Simulation summary

We ran r2SCAN on a neutral Al-on-Ti antisite (site 2 of 5) in Ti5Cu3Al2 (space group P3m1) (40-atom cell) and found that its avg. 1NN radial relaxation around the defect (+ outward, − inward) is -0.028 Å and its max. displacement of host atoms is 0.180 Å.

When a (11-20)-oriented surface of TlAsTe2 (space group #160) (10.4 Å slab) is calculated with PBEsol, the ionisation energy is 4.61 eV.